Simulation summary

A Ni_i center in monoclinic gallium(III) oxide was studied in DFT (r2SCAN) (remark: a lower state may be missing), where its local magnetic moment on the Ni atom in charge state +2, within its PAW sphere equals 1.61 Bohr magnetons and its local magnetic moment on the Ni atom in charge state +1, within its PAW sphere equals 0.88 Bohr magnetons.